With r2SCAN+rVV10, we obtain for lecontite (NH4NaSO4·2H2O) an atomic volume of 9.2 Å³/atom. Calculations on intermetallic Cu2AuAl in P4/mmm with r2SCAN yield an atomic volume of 13.7 Å³/atom. With r2SCAN, we obtain for scandium niobium gallium carbide (Sc2Nb4Ga3C3) in C2/c an atomic volume of 15.1 Å³/atom. With r2SCAN, we obtain for rubidium scandium chromium sulfide (Rb3ScCr2S6) in C2/m an atomic volume of 22.5 Å³/atom.